Simulation summary

At the r2SCAN+rVV10 on rev-vdW-DF2 geometries level, an ordered monolayer of the sulfonic acid C12H26O3S (R-SO3H → RSO3* + H*, R = dodecyl, H* on a surface anion) on clean h-La$_{2}$O$_{3}$(0001) surface (remark: not checked against measurements; a small difference, which magnifies errors; at one density or more, includes a rearrangement of the surface) shows a reaction energy per added molecule (on going from 2.99 to 3.74 per nm², negative if favourable) of -4.8 eV and a reaction energy per added molecule (on going from 3.74 to 4.99 per nm², negative if favourable) of -0.4 eV.

At the r2SCAN+rVV10 on rev-vdW-DF2 geometries level, an ordered monolayer of the thiol C6HF5S (R-SH → RS* + H*, R = pentafluorophenyl, H* on a surface anion) on bare monoclinic HfO$_{2}$(001) substrate (remark: not checked against measurements; the surface may rebuild to a lower form; a small difference, which magnifies errors; at one density or more, includes a rearrangement of the surface) shows a reaction energy per added molecule (on going from 2.53 to 3.79 per nm², negative if favourable) of -1.7 eV.

At the optB88-vdW on rev-vdW-DF2 geometries level, an ordered monolayer of the sulfonic acid C12H26O3S (R-SO3H → RSO3* + H*, R = dodecyl, H* on a surface anion) on bare RuO2(110) (remark: not checked against measurements; r2SCAN+rVV10's magnetism here may be an artefact; a small difference, which magnifies errors; at one density or more, without spin, though the layer may be magnetic) shows a reaction energy per added molecule (on going from 2.55 to 3.40 per nm², negative if favourable) of -2.5 eV.

At the rev-vdW-DF2 level, an ordered monolayer of the sulfonic acid C4H10O3S (R-SO3H → RSO3* + ½ H2, R = butyl) on (111) face of bare silver (remark: not checked against measurements; a small difference, which magnifies errors) shows a reaction energy per added molecule (on going from 3.47 to 3.97 per nm², negative if favourable) of -1.6 eV and a reaction energy per added molecule (on going from 3.97 to 4.63 per nm², negative if favourable) of -0.8 eV.